First-principles data

| formula | symmetry | case | functional | remark | defect formation energy [eV] |
|---|---|---|---|---|---|
| Ta₅Mo | P4/mmm, #123 | neutral interstitial C atom, 24-atom supercell, Mo-rich conditions | HSE06 | doubtful: it includes the strain energy of another functional's geometry | -1.38 |
| SrPt₆Ga₄ | P6̄m2, #187 | neutral Ga vacancy (9-fold site), pure-element reservoirs, 33-atom supercell | rev-vdW-DF2 | doubtful: it includes the strain energy of another functional's geometry | 1.46 |
| La2Pd3AlSi4 | P-4m2 | neutral H interstitial, 40-atom cell, from the pure elements | r2SCAN+SOC | - | 0.55 |
| Zr₂Br₅Cl | Amm2, #38 | neutral native Zr interstitial, pure-element reservoirs, 32-atom supercell | r2SCAN-L | doubtful: it includes the strain energy of another functional's geometry | 1.98 |
| La₂SnI₂ | P3̄m1, #164 | neutral Sn vacancy, pure-element reservoirs, 35-atom supercell | MS1 | doubtful: it includes the strain energy of another functional's geometry | 2.54 |
| MgHf₁₂Al₃ | P4/mmm, #123 | neutral interstitial H atom, pure-element reservoirs, 32-atom supercell | r2SCAN | - | -0.69 |
| Ta₆W₅Ru | Immm, #71 | neutral W vacancy (site 1 of 3), pure-element reservoirs, 24-atom supercell | LDA | doubtful: it includes the strain energy of another functional's geometry | 3.51 |
| Ni₂AuZn | P4/mmm, #123 | neutral Au vacancy, pure-element reservoirs, 32-atom supercell | PBEsol | - | 1.96 |
| Y₄ZnSe₃ | Pm3̄m, #221 | neutral Zn vacancy, pure-element reservoirs, 32-atom supercell | PET-OMat-S (machine-learned potential) | - | 0.92 |
| TaNbN | P3̄m1, #164 | neutral N vacancy (next to 6 Ta), pure-element reservoirs, 24-atom supercell | PET-MAD-S 1.6 (machine-learned potential) | - | 2.92 |
| Ba2ZnAl7 | P-4m2 | neutral Al vacancy (site 1 of 5), 40-atom cell, from the pure elements | PBEsol | - | 1.39 |
| Pb7SnS4Se4 | P2/m | neutral Se-on-S antisite (site 2 of 3), 32-atom cell, from the pure elements | PBEsol | - | -0.03 |
| Pb₆Se₅Te | Pmmm, #47 | neutral Se vacancy (site 1 of 3), pure-element reservoirs, 24-atom supercell | r2SCAN | - | 2.61 |
| V2O5 | Cc | neutral O vacancy (site 3 of 5), 28-atom cell, V-rich | SCAN+rVV10 | doubtful: it includes the strain energy of another functional's geometry | -0.07 |
| Hf₂Se₃Te | P3m1, #156 | neutral Hf vacancy (site 3 of 4), pure-element reservoirs, 36-atom supercell | rVV10 | doubtful | 3.95 |
| Cd₆SSeTe₄ | Cm, #8 | neutral Cd vacancy (site 2 of 6), pure-element reservoirs, 24-atom supercell | SCAN+rVV10 | doubtful: it includes the strain energy of another functional's geometry | 2.63 |
| HfTiBr₆ | P3̄1m, #162 | neutral native Hf interstitial, pure-element reservoirs, 24-atom supercell | r2SCAN | doubtful: it includes the strain energy of another functional's geometry | 1.62 |
| NbW₆Mo₅ | Immm, #71 | neutral W vacancy (next to 6 Mo and 2 Nb), pure-element reservoirs, 24-atom supercell | r2SCAN | - | 3.33 |
| K₂NaInI₄ | P2/m, #10 | neutral K vacancy (site 1 of 2), pure-element reservoirs, 32-atom supercell | HSE06 | - | 3.14 |
| SrZnBiH | P3m1, #156 | neutral H vacancy, pure-element reservoirs, 36-atom supercell | HSE06 | doubtful: it includes the strain energy of another functional's geometry | 0.93 |
| Ti₄As₃ | I4̄3d, #220 | neutral antisite As on the Ti sublattice, 28-atom supercell, As-rich conditions | HSE06 | doubtful: it includes the strain energy of another functional's geometry | 0.76 |
| Yb₅Au₃ | I4/mcm, #140 | neutral antisite Au on the Yb sublattice (4-fold site), 32-atom supercell, Yb-rich conditions | PBEsol | - | 1.82 |
| InAlO₃ | R3, #146 | neutral interstitial H atom, pure-element reservoirs, 40-atom supercell | LDA | doubtful: it includes the strain energy of another functional's geometry | 0.68 |
| InGeS₃ | - | neutral In vacancy in a sheet, pure-element reservoirs, 30-atom supercell | PBEsol | - | 1.68 |
| MgRh₂ZnGa₂ | P3̄m1, #164 | neutral antisite Zn on the Mg sublattice, pure-element reservoirs, 36-atom supercell | r2SCAN | - | 0.70 |
| Y₂Sc₅InN₈ | P4/mmm, #123 | neutral N vacancy (next to 2 In, 2 Sc and 2 Y), pure-element reservoirs, 32-atom supercell | PBEsol | - | 1.88 |
| Ga3AlN3As | Cm | neutral N-on-As antisite, 32-atom cell, from the pure elements | PBEsol | - | -2.23 |
| InGa4As4Sb | Cm | neutral In-on-As antisite (site 2 of 4), 30-atom cell, from the pure elements | mBEEF | doubtful: it includes the strain energy of another functional's geometry | 2.41 |
| Sc6As3SeS2 | C2/m | neutral Sc vacancy (next to 3 As, 2 S and 1 Se), 36-atom cell, from the pure elements | r2SCAN+SOC | doubtful: it includes the strain energy of another functional's geometry | 2.29 |
| InGa₃S₄ | R3m, #160 | neutral native S interstitial, pure-element reservoirs, 32-atom supercell | r2SCAN+D3(BJ)-ATM | - | 1.90 |
| In₆Ga₂P₃As₅ | P1, #1 | neutral As vacancy (site 2 of 5), pure-element reservoirs, 32-atom supercell | HSE06 | doubtful: it includes the strain energy of another functional's geometry | 2.88 |
| Al₂SSe₂ | I4₁md, #109 | neutral Al vacancy, pure-element reservoirs, 30-atom supercell | HSE06 | doubtful: it includes the strain energy of another functional's geometry | 4.11 |